DFT results

Formula, Space group, Theory, Result
CaCoC, "P2₁/c, monoclinic", r²SCAN, Im ε_inter at ħω = 0.5 eV 22; Im ε_inter at ħω = 0.75 eV 32; Im ε_inter at ħω = 1 eV 24; Im ε_inter at ħω = 1.25 eV 23; Im ε_inter at ħω = 1.5 eV 18; Im ε_inter at ħω = 2 eV 14
NdAgAs₂, "P4/nmm, tetragonal", r²SCAN, real part of the dielectric constant at a wavelength of 633 nm 4.5; imaginary part of the dielectric function at 633 nm 12